Calculated properties

Task: estimate the HSE06 hybrid DFT result for SrAlGaGe2O8 in P3 (remark: doubtful: it includes the strain energy of another functional's geometry).
Answer: enthalpy of mixing ΔH_mix from the P-3 end members SrAl2Ge2O8 and SrGa2Ge2O8 1.750 meV atom⁻¹